Simulation summary

According to PET-MAD-S 1.6+D3(BJ) (machine-learned potential), beta-gallium(II) sulfide ([1-100], [0001] shear strain component = +3.6%) has a strain energy per atom of 0.658 meV per atom and a σ_shear of 0.251 GPa.

At the OFR2 level, Sr2CdO3 [Imm2, #44] (+2.4% isotropic strain within the (001) plane) shows a strain energy per atom of 10.02 meV per atom and a mean biaxial stress (tension positive) of 4.282 GPa.

At the r²SCAN+SOC level, hafnium monosulfide (HfS) [I4_1md, #109] (-2% isotropic strain within the (001) plane) shows a strain energy per atom of 14.56 meV per atom and a mean biaxial stress (tension positive) of -7.017 GPa.

At the LDA level, AlB2N3 [Cm, #8] (+2% isotropic strain within the (001) plane) shows a strain energy per atom of 11.29 meV per atom and a mean biaxial stress (tension positive) of 10.33 GPa.